Calculated properties

With r2SCAN, we obtain for a neutral vacant Mo site (VMo) (site 2 of 2) in C<sub>2</sub>MoSi [P3m1, No. 156] (32-atom cell, from the pure elements) a formation energy of 3.36 eV.
With PBEsol, we obtain for a neutral As antisite on the Ge site (AsGe) in chalcopyrite As<sub>2</sub>GeZn (32-atom cell, from the pure elements) a formation energy of 0.99 eV.
Calculations on a neutral Mo vacancy in 2H-MoS2 [P63/mmc] (under +1% of biaxial strain in the (0001) plane, 24-atom cell, S-rich) with PBE+D3(BJ) yield a formation energy of 3.90 eV.
Calculations on a neutral vacant S site (VS) (site 2 of 2) in NiPS<sub>3</sub> [C2/m, No. 12] (30-atom cell, from the pure elements) with rVV10 yield a formation energy of 1.22 eV.
With r2SCAN, we obtain for a neutral Te antisite on the Se site (TeSe) in Cd<sub>2</sub>SeTe [R3m, No. 160] (28-atom cell, from the pure elements) a formation energy of 0.33 eV.
Calculations on a neutral vacant Al site (VAl) in Ag<sub>2</sub>AlGaSe<sub>4</sub> [I-4, No. 82] (32-atom cell, from the pure elements) with PBEsol yield a formation energy of 3.93 eV.
With PBE+D3(BJ), we obtain for a neutral vacant Se site (VSe) (next to 3 Ga) in GaInSe<sub>2</sub> [P-6m2, No. 187] (32-atom cell, from the pure elements) a formation energy of 3.06 eV.
Calculations on a neutral Cu vacancy in Ba2CuO2Se [P4/mmm] (24-atom cell, from the pure elements) with PBE yield a formation energy of 0.56 eV.
With PBEsol+D3(BJ), we obtain for a neutral vacant In site (VIn) (next to 1 In and 3 Se) in GaIn<sub>3</sub>SSe<sub>3</sub> [P3m1, No. 156] (32-atom cell, from the pure elements) (remark: doubtful: it includes the strain energy of another functional's geometry) a formation energy of 3.01 eV.
With PBE, we obtain for neutral interstitial Li (Li<sub>i</sub>) in GeO<sub>4</sub>Zn<sub>2</sub> [I-42d, No. 122] (28-atom cell, from the pure elements) (remark: doubtful: it includes the strain energy of another functional's geometry) a formation energy of 0.20 eV.
Calculations on a neutral vacant Nb site (VNb) in NNbTa [P3m1, No. 156] (27-atom cell, from the pure elements) with PBEsol yield a formation energy of 2.98 eV.
With r²SCAN+D3(BJ), we obtain for a neutral S vacancy in 2H-WS2 [P63/mmc] (24-atom cell, S-rich) a formation energy of 3.53 eV.
With MACE-MPA-0 (machine-learned potential), we obtain for neutral interstitial Mo (Mo<sub>i</sub>) in Mo<sub>2</sub>S<sub>3</sub>Se [P3m1, No. 156] (24-atom cell, from the pure elements) (remark: doubtful: it includes the strain energy of another functional's geometry) a formation energy of 1.67 eV.
With PBE, we obtain for a neutral Pt antisite on the Sb site (PtSb) in geversite (PtSb<sub>2</sub>) (24-atom cell, Sb-rich) (remark: doubtful: it includes the strain energy of another functional's geometry) a formation energy of 2.78 eV.
Calculations on a neutral In antisite on the Al site (InAl) in Al<sub>2</sub>GaInN<sub>4</sub> [P-42m, No. 111] (32-atom cell, from the pure elements) with r²SCAN+rVV10 yield a formation energy of 3.20 eV.
With LDA, we obtain for neutral interstitial O (O<sub>i</sub>) in CdNiO<sub>2</sub> [R-3m, No. 166] (32-atom cell, from the pure elements) (remark: doubtful: it includes the strain energy of another functional's geometry) a formation energy of 0.61 eV.
With PBE, we obtain for a neutral vacant Si site (VSi) (site 5 of 7) in Ge<sub>5</sub>Si<sub>7</sub> [Cm, No. 8] (36-atom cell, Si-rich) (remark: doubtful: it includes the strain energy of another functional's geometry) a formation energy of 2.82 eV.
Calculations on a neutral Te vacancy in wurtzite MgTe [P63mc] (36-atom cell, Te-rich) with r2SCAN yield a formation energy of 4.12 eV.
Calculations on a neutral vacant Ir site (VIr) in IrPt [R-3m, No. 166] (32-atom cell, Pt-rich) with LDA yield a formation energy of 1.54 eV.
With PBEsol, we obtain for a neutral vacant Te site (VTe) in GaInTe<sub>2</sub> [R-3m, No. 166] (28-atom cell, from the pure elements) a formation energy of 1.58 eV.
With PW91, we obtain for a neutral Sn antisite on the Pt site (SnPt) in PtS<sub>2</sub>Se<sub>2</sub>Sn [P3m1, No. 156] (24-atom cell, from the pure elements) (remark: doubtful: it includes the strain energy of another functional's geometry) a formation energy of -0.15 eV.
With PET-OMat-S (machine-learned potential), we obtain for a neutral N vacancy (next to 3 Ge) in Zr3Ge3N8 [R3] (28-atom cell, from the pure elements) a formation energy of 1.88 eV.
With SCAN, we obtain for neutral interstitial O (O<sub>i</sub>) in cassiterite (O<sub>2</sub>Sn) (24-atom cell, Sn-rich) (remark: doubtful: it includes the strain energy of another functional's geometry) a formation energy of 5.19 eV.
Calculations on a neutral vacant Ir site (VIr) in IrMo<sub>6</sub>Pt [Pm-3, No. 200] (32-atom cell, from the pure elements) with PBEsol yield a formation energy of 3.29 eV.
Calculations on a neutral vacant Ga site (VGa) in CuAu-ordered AsGa<sub>2</sub>P (32-atom cell, from the pure elements) with MACE-MPA-0 (machine-learned potential) yield a formation energy of 2.55 eV.
With PBEsol, we obtain for a neutral In antisite on the Al site (InAl) in AlGaInP<sub>3</sub> [P3m1, No. 156] (24-atom cell, from the pure elements) (remark: doubtful) a formation energy of 0.76 eV.
With PBE+D3(BJ), we obtain for a neutral vacant Na site (VNa) (site 4 of 4) in Na<sub>4</sub>O<sub>3</sub>Sn [P1, No. 1] (32-atom cell, from the pure elements) (remark: doubtful: it includes the strain energy of another functional's geometry) a formation energy of 2.29 eV.
With MACE-MPA-0 (machine-learned potential), we obtain for neutral interstitial H (H<sub>i</sub>) in Ge<sub>2</sub>Sc<sub>2</sub>Te<sub>5</sub> [P-3m1, No. 164] (36-atom cell, from the pure elements) (remark: doubtful: it includes the strain energy of another functional's geometry) a formation energy of 1.95 eV.
Calculations on neutral interstitial O (O<sub>i</sub>) in GeO<sub>4</sub>Si [C222<sub>1</sub>, No. 20] (24-atom cell, from the pure elements) with MACE-MPA-0 (machine-learned potential) yield a formation energy of 1.69 eV.
With PBE, we obtain for neutral interstitial Na (Na<sub>i</sub>) in NaS<sub>2</sub>Y [R-3m, No. 166] (28-atom cell, from the pure elements) (remark: doubtful: it includes the strain energy of another functional's geometry) a formation energy of 1.56 eV.
Calculations on a neutral P antisite on the Al site (PAl) in zinc blende AlP [F-43m, No. 216] (32-atom cell, Al-rich) with PET-OMat-S+D3(BJ) (machine-learned potential) yield a formation energy of 3.92 eV.
Calculations on a neutral Ta-on-Nb antisite in TaNb2VO10 [P-4] (28-atom cell, from the pure elements) with PBEsol (remark: doubtful) yield a formation energy of -0.56 eV.